Computed values

## O vacancy in a stack of amorphous Al2O3 sandwiched between TiN(001) electrodes, 3.8 Å from the electrode's outer plane at interface 1, in the amorphous Al2O3, at a site bonded to 3 Al, 8.6×10¹³ per cm²
HSE results
remark: one site in one model
shortest Al···Al distance across the vacancy site: 2.70 Å